{"compound": "CaAuZn3", "space_group": "I4mm", "system": "(100) surface, 4.1 Å film", "method": "r2SCAN meta-GGA", "average nearest-neighbour interatomic distance [Å]": 2.621, "z_max − z_min of the slab's atomic positions [Å]": 2.853, "shortest interatomic distance [Å]": 2.530}
{"compound": "SrRu2O6", "space_group": "P-31m", "system": "(11-20)-oriented surface, film thickness 7.9 Å", "method": "r2SCAN meta-GGA", "average nearest-neighbour interatomic distance [Å]": 1.912, "z_max − z_min of the slab's atomic positions [Å]": 7.296, "shortest interatomic distance [Å]": 1.713}
{"compound": "ScAgGe", "space_group": "P-6m2", "system": "(11-20)-oriented surface, film thickness 4.3 Å", "method": "r2SCAN meta-GGA", "average nearest-neighbour interatomic distance [Å]": 2.737, "z_max − z_min of the slab's atomic positions [Å]": 3.035, "shortest interatomic distance [Å]": 2.711}
{"compound": "YScInN3", "space_group": "Pmmn", "system": "(010) surface, 9.4 Å film", "method": "HSE06 hybrid DFT", "average nearest-neighbour interatomic distance [Å]": 2.275, "z_max − z_min of the slab's atomic positions [Å]": 7.167, "shortest interatomic distance [Å]": 2.155}